Calculated properties

With r2SCAN+rVV10, we obtain for rock-salt LaS [Fm-3m, no. 225] an imaginary part of the dielectric constant due to interband transitions at 0.5 eV of 7.4, an imaginary part of the dielectric constant due to interband transitions at 0.75 eV of 4.9, an imaginary part of the dielectric constant due to interband transitions at 1 eV of 3.0, an imaginary part of the dielectric constant due to interband transitions at 1.25 eV of 2.0, an imaginary part of the dielectric constant due to interband transitions at 1.5 eV of 1.7 and an imaginary part of the dielectric constant due to interband transitions at 2 eV of 1.5. Calculations on magnesium manganese telluride (Mg3MnTe4) [P-4m2, no. 115] with r2SCAN+rVV10 yield an EFG V_zz (Mn) of 0.54 ×10²¹ V/m², a quadrupole asymmetry parameter for manganese of 0.00, a magnitude of C_Q(Mn) of 4.29 MHz and a frequency of the uppermost Mn NQR line of 1.29 MHz. With r2SCAN, we obtain for sodium indium neptunium sulfide (Na4In3NpS8) [R-3m, no. 166] an energy above hull (E_hull) of 35 meV per atom, an E_coh of 3.74 eV atom⁻¹, a volumetric mass density of 4.41 g/cc and a ΔE_f with SOC of -1.249 eV atom⁻¹. Calculations on lithium nickel phosphide (LiNi2P2) [I4/mmm, no. 139] with r2SCAN yield an unscreened free-carrier plasma energy ħω_p of 4.51 eV, a lowest-energy plasmon of 20.47 eV, a localized surface plasmon resonance quality factor −ε_1/ε_2 at 633 nm of 0.60, a solar absorptance α_s (opaque) of 45 %, a T_lum (film thickness 10 nm) of 47 % and an energy width ΔE of the hyperbolic window of 0.00 eV.